DFT results

| Crystal | Space group | Case | Method | Remark | Result |
|---|---|---|---|---|---|
| hydroxylated monoclinic HfO₂(1̄11) surface (2.3 terminal OH/nm², 2.3 bridging OH/nm²) | - | Ru atom (in C8H10O2Ru; bonded to 6 C, and to O of the surface) of the adsorbed product of the step Ru(dmbd)(CO)3 → Ru(dmbd)(CO)2* + CO (dmbd = 2,3-dimethylbutadiene), areal coverage of 0.76 per square nanometer | r2SCAN on r2SCAN+rVV10 geometries | the product may have lower forms | initial-state Bader charge of Ru (no core hole) 0.83 e; Q_Bader of Ru (final state, incl. core-hole charge) 0.47 e; extra electrons in the adsorbate's Bader volumes with the core hole relative to the ground state (overestimate of charge transfer) 0.17 |
| gaseous AlMe2(iPr-amd) | - | name: (N,N'-diisopropylacetamidinato)dimethylaluminium | ωB97X-D3(BJ) | - | centre-to-ligand Al–C distance 1.963 Å; centre-to-ligand Al–N distance 1.943 Å; bond angle ∠(C–Al–C) 120 °; smallest angle subtended at aluminum by its carbon and nitrogen neighbours 114 °; largest carbon–aluminum–nitrogen bond angle 115 °; bond angle ∠(N–Al–N) 69 ° |
| the reaction Al(iPr-amd)Cl2* → AlCl2* + iPr-amd* on Al/Cu-terminated θ-CuAl2(101) | - | iPr-amd: N,N'-diisopropylacetamidinate | harmonic transition-state theory on optB88-vdW//rev-vdW-DF2 | the same calculation in rev-vdW-DF2 missed its lab check on barriers | log10(k_1/s⁻¹), forward step, T = 200 °C 1.7; log10(k_1/s⁻¹), forward step, T = 300 °C 3.6; log10(k_1/s⁻¹), forward step, T = 400 °C 5.0; common logarithm of the rate constant of the back reaction in s⁻¹ per site, at 300 °C and unit coverages 4.1; reactive sticking coefficient at 300 °C (log10) -5.6 |
| silicon carbide (SiC) | F4̄3m | N substituting for C at an undissociated screw dislocation, Burgers vector 1/2⟨110⟩, line along ⟨110⟩, core structure: glide set, reconstructed with a double period, one defect per 12.3 Å of line | DFT (r2SCAN) | this method missed its lab check in Si; for the charge and state that HSE06 prefers | defect–dislocation binding energy for q = +1, positive for attraction 0.36 eV |
| the gas-phase ligand exchange BBr2CH2CH3 + Zn(C2H5)2 → BBr(CH2CH3)2 + Zn(C2H5)Br | - | - | r2SCAN-D4//ωB97X-D3(BJ) | not checked against measurements | enthalpy of the singlet transition state relative to the separated reactants at 298 K -5.1 kJ/mol |
| uncharged aqueous species [CeF₃(H₂O)₄] | - | pentagonal bipyramidal, doublet | ωB97M-V/SMD//B3LYP-D4 with 12 explicit outer waters | - | net intrinsic atomic orbital charge of the outer-sphere water molecules -0.10 e |
| amorphous In-Ga oxide (In:Ga = 1:2) | - | Ga atom (bonded to 4 O; 3.92 Å from the defect) at interstitial H (charge -1; as H on metal; nearest metals Ga at 1.7 Å, Ga at 1.9 Å, In at 3.3 Å, Ga at 3.4 Å and Ga at 3.4 Å) | LAK on r2SCAN geometries | such values missed their lab check; a learned potential made the glass; usually not the lowest form at this charge | ⁷¹Ga quadrupolar coupling constant C_Q -8.2 MHz |
| In-Zn-O in the amorphous phase (In:Zn at. ratio 5:1) | - | O atom (of a hydroxyl; neighbours In at 2.23 Å (which has 5 O), In at 2.23 Å (5 O), In at 2.27 Å (6 O); H at 0.988 Å; 0.99 Å from the defect) at interstitial H (charge +1; as a hydroxyl; nearest metals In at 2.6 Å, In at 2.8 Å, In at 2.9 Å, In at 2.9 Å and In at 3.1 Å) | r2SCAN ΔSCF | a learned potential made the glass; without the cell's charged background, about 0.2 eV higher per unit of positive charge | O 1s core-level binding energy shift relative to the O average in the defect-free film 1.92 eV |
| monoclinic zirconia | P2₁/c | Mn-for-Zr substitution, charge -2, spin 5/2, about C1 symmetry, nucleus: Mn with 7 O at 2.09 to 2.45 Å, part of the defect and with the most spin | r2SCAN on HSE06 geometries | - | site spin magnetisation (Voronoi-cell integration) 4.612 electrons |
| the reaction Ta(CH3)3Cl2* → Ta(CH3)3Cl* + Cl* on Si-terminated TaSi2(10-12) precovered with 13.8 H per nm² | - | 1.53 nm² cell | rev-vdW-DF2 | this method missed its lab check on clean surfaces' barriers; the surface itself rearranges | barrier height from the adsorbed reactant to the transition state 0.98 eV; saddle-point energy with respect to the gaseous reactant 0.40 eV |
| the reaction CNH* → CN* + H* on Al/Ru-terminated RuAl(110) | - | - | rev-vdW-DF2 | this method missed its lab check | barrier height from the adsorbed reactant to the transition state 0.61 eV |
| clean GaAs(110) surface | - | C atom (bonded to 3 H and Ga; C-Ga 2.01 Å; one of 2 alike) of intact adsorbed GaMe3, areal coverage of 0.74 per square nanometer | PBEsol ΔSCF on r2SCAN+rVV10 geometries | its lab check passed, but had no case like this; at best metastable, as a reacted form is lower | C 1s BE (vs. E_vac of the adsorbate-free surface, one-point calibration to experiment) 288.17 eV |
| the aqueous oxidation of the Si-H bond of Si(OH)3-H by H2SO5 | - | 3 further explicit waters, etchant at 1 mol/L, its parts already together, multistep oxidation | LC-ωPBE-D3(BJ)/SMD//B3LYP-D4 | this method missed its lab check | Gibbs free energy of association of the separated reactants into the reactant complex at 25 °C 16.8 kJ/mol; free energy of TS1 with respect to the isolated reactants at 25 °C (Si–O formation with 2 H transfers) 53.2 kJ/mol; ΔG of the adduct intermediate with respect to the separate reactants at 25 °C 48.8 kJ/mol; relative free energy of the second TS (reference: separated reactants), H–O bond forming as the Si–H and O–O bonds break, with 2 H transfers, 25 °C 111.7 kJ/mol; G(product complex) − G(separated reactants) at 25 °C -450.0 kJ/mol |
| alpha-alumina | - | pair made of a Cl-for-O substitution and a Ga-for-Al substitution, charge +2, spin 1/2, about C1 symmetry, nucleus: Al with 6 O at 1.83 to 1.98 Å, 1.94 Å from the atom with the most spin | r2SCAN on HSE06 geometries | the sign means little, as η is near 1 | ²⁷Al quadrupolar coupling constant 2.43 MHz |
| SiHCl₃ adsorbed on fluorinated bixbyite In₂O₃(111) with 3.4 bridging F per nm² | - | coverage 0.56 per nm², reacted: split into SiCl3 (on O) and H (on F and O), 1 Si-H bond opened | r2SCAN+rVV10 | not checked against measurements; electrons probably enter the slab's conduction band, so it's sensitive to the cell and method; other products may be lower | reactive adsorption energy from the gas (negative if exothermic) -1.60 eV |
| otherwise saturated H/Si(110) surface | - | reaction SnH3* + H* → SnH2* + H2(g) (elimination from an adsorbed fragment; the group's H leaves with the other site's H) at two bonded surface atoms (Ge-SnH3 and Ge-H), periodic cell with a 1.25 nm² cross section | transition-state theory on r2SCAN+rVV10 | not checked against measurements | log10 of the barrier-crossing rate constant (k in s⁻¹) at 400 °C 1.7; log10 of the barrier-crossing rate constant (k in s⁻¹) at 600 °C 4.3; log10 of the barrier-crossing rate constant (k in s⁻¹) at 800 °C 6.0; log10 of the barrier-crossing rate constant (k in s⁻¹) at 1000 °C 7.1 |
| clean Ag(111) single-crystal surface | - | ordered monolayer of the phosphonic acid C18H39O3P (R-PO(OH)2 → RPO3* + H2, R = octadecyl), surface density 3.97 molecules per nm², 2 in each cell | BEEF-vdW on rev-vdW-DF2 geometries | not checked against measurements | grafting energy per molecule from the vapour onto the ungrafted surface (favourable when negative) -0.52 eV; bare-surface work function Φ_0 4.67 eV |
| the reaction Si2H6* → SiH3SiH2* + H* on Co/Si-terminated CoSi(100) precovered with 2.6 acac per nm² | - | 1.56 nm² cell, acac: acetylacetonate | rev-vdW-DF2 | this method missed its lab check on clean surfaces' barriers | reverse E_a relative to isolated adsorbed products 0.66 eV; saddle-point energy with respect to the gaseous reactant -0.36 eV |
| In-Zn-O in the amorphous phase (In:Zn at. ratio 1:2) | - | O atom (of a hydroxyl; neighbours Zn at 1.92 Å (which has 4 O), Zn at 2.02 Å (4 O), In at 2.34 Å (6 O); H at 1.031 Å; 1.03 Å from the defect) at interstitial H (charge +1; as a hydroxyl; nearest metals Zn at 2.3 Å, Zn at 2.4 Å, Zn at 2.5 Å, In at 2.6 Å and Zn at 2.7 Å) | LAK with a full core hole on r2SCAN geometries | such values missed their lab check; a learned potential made the glass; includes a lasting rearrangement of the glass | O K-edge XAS onset shift vs. the same atom in the defect-free structure 1.67 eV; O K-edge XANES centroid shift (same atom, with defect minus without) 1.21 eV |
| an extra B atom in amorphous Ta2N | - | relaxed from the largest voids, mean over sites | RPBE on r2SCAN geometries | the same calculation in r2SCAN missed its lab check; a learned potential made the glass; some hops end in hardly any well; an estimate, as the glass settled further at some sites; single hops understate the barrier to diffusion | solution energy at the easiest hop's saddle against bulk B 0.80 eV |
| Si on C's site near the interface of nitrided SiO2 on the polar faces of 4H-SiC | - | 0.4 Å into the 4H-SiC from interface 2, the C face, (000-1), of 4H-SiC against nitrided SiO2, at a site bonded to 1 O + 3 Si | TASK | one site in one model; shallow levels aren't counted | equilibrium defect charge for any Fermi-level position in the band gap of 4H-SiC 0.00 e |
| amorphous In-Ga-Zn oxide (In:Ga:Zn = 2:1:3) | - | Zn atom (neighbours O at 1.92, 1.93 and 2.04 Å; H at 1.69 Å; nearest metal In at 2.76 Å; 1.69 Å from the defect) at an O vacancy holding one H (charge +1; as H on metal; the missing O was bonded to 1 In, 1 Ga and 1 Zn; nearest metals Zn at 1.9 Å, In at 2.2 Å, In at 3.0 Å, Zn at 3.1 Å and Zn at 3.1 Å) | r2SCAN ΔSCF | not checked against measurements; a learned potential made the glass; includes a lasting rearrangement of the glass; without the cell's charged background, about 0.2 eV higher per unit of positive charge | Zn 2p core-level binding energy shift relative to the Zn average in the defect-free film 0.10 eV |
| amorphous In-Zn oxide (In:Zn = 1:5) | - | mean spectrum of 48 random O atoms, defect-free, 1 eV broadening, energy scale calibrated to ZnO's measured peak | r2SCAN with half a core hole | not checked against measurements; a learned potential made the glass | σ_abs at the only O K-edge peak 0.96 Mb |
| dititanium nitride (Ti₂N) | P4₂/mnm | diffusion of interstitial Ar | r2SCAN+rVV10 on rescaled r2SCAN geometries | not checked against measurements; in at least one functional the barrier is too small to resolve | diffusion barrier along [001] without ZPE correction 0.03 eV; migration energy E_m along [001] including r2SCAN ZPE 0.03 eV |
| amorphous In-Ga oxide (In:Ga = 1:5) | - | O atom (bonded to 3 Ga; to 1 In and 3 Ga without the defect; 3.64 Å from the defect) at an O vacancy (charge 0; the missing O was bonded to 1 In and 2 Ga; nearest metals In at 1.4 Å, Ga at 1.5 Å, Ga at 2.5 Å, In at 3.4 Å and Ga at 3.6 Å) | HSE06 on r2SCAN geometries | such values missed their lab check; a learned potential made the glass | C_Q (e²qQ/h) of ¹⁷O 5.72 MHz |
| rutile germanium dioxide | P4₂/mnm | Sc-for-Ge substitution | hybrid DFT (HSE06) | less sure for a partly filled d or f shell; the host's gap may be too narrow; not checked against measurements | acceptor ionization energy (−/0) 0.24 eV; transition level ε(−/0) measured down from the CBM 3.53 eV |
| SiO₂(101) (α-cristobalite, single SiOH: 4.9 nm⁻²) | - | surface O atom (bonded to H and Si, and to Fe of the adsorbate; level with the adsorbate-free surface's top heavy atom) beside the adsorbed product of the step O-Fe(C5H5)* + HCOOH → O-Fe(O2CH)* + CpH (earlier: FeCp2 binds at O-H and loses Cp as CpH), areal coverage of 0.61 per square nanometer | r2SCAN on r2SCAN+rVV10 geometries | the product may have lower forms | initial-state Bader charge of O (no core hole) -1.46 e |
| a single Al adatom at a close-packed step of Ni(100) | - | - | transition-state theory on RPBE | the same calculation in r2SCAN+rVV10 missed its lab check on barriers | rate constant k(25 °C) per path for descent of the step by hopping 0.041 s⁻¹; rate constant k(100 °C) per path for descent of the step by hopping 30 s⁻¹; rate constant k(250 °C) per path for descent of the step by hopping 56000 s⁻¹; rate constant k(400 °C) per path for descent of the step by hopping 3.7e+06 s⁻¹ |
| reaction Al(N(CH3)2)(iPr-amd)* → Al(N(CH3)2)* + iPr-amd* on Al/Cu-terminated η2-CuAl(001) (axes b < c < a) | - | iPr-amd: N,N'-diisopropylacetamidinate | harmonic transition-state theory on rev-vdW-DF2 | this method missed its lab check on barriers; the barrier may be too low, as DFT didn't follow the whole path; DFT didn't follow the whole path | log10(k_1/s⁻¹), forward step, T = 200 °C 2.7; log10(k_1/s⁻¹), forward step, T = 300 °C 4.4; log10(k_1/s⁻¹), forward step, T = 400 °C 5.5; common logarithm of the rate constant of the back reaction in s⁻¹ per site, at 300 °C and unit coverages 2.6 |
| wurtzite GaN | P63mc | Mn on Ga's site next to interstitial N, charge -1, spin 2, about Cs symmetry, nucleus: Ga with 4 N at 1.91 to 1.97 Å, 3.26 Å from the atom with the most spin | hybrid DFT (HSE06) | the isotropic part lacks core polarization | isotropic hyperfine parameter a(⁶⁹Ga) 7.12 MHz; Ga-69 dipolar hyperfine constant A_dip (A∥ = A_iso + 2A_dip) 0.68 MHz |
| germanium (Ge) | Fd3̄m | Ag substituting for Ge at an undissociated screw dislocation, Burgers vector 1/2⟨110⟩, line along ⟨110⟩, core structure: glide set, reconstructed with a double period, one defect per 16.1 Å of line | HSE06 on r2SCAN geometries | not checked against measurements; an electronic state is unsure | charge transition level ε(-2/-3) in the bulk, relative to the VBM 0.71 eV |
| titanium trialuminide (Al₃Ti) | I4/mmm | freestanding 3.21 nm thick membrane with (001) surface orientation, made, D0₂₂ phase, N = 15 layers, double-sided Al termination, 300 K, j ∥ [010] | PBEsol on rescaled r2SCAN geometries | not checked against measurements | ballistic conductance normalised to width 16.0 G₀/nm; ballistic Landauer conductance per cross-sectional area G/A 0.387 ×10¹⁵ S/m²; per-area ballistic conductance ratio (G/A)/(G/A)_bulk 0.704; conductivity relative to bulk at the same constant relaxation time 0.593 |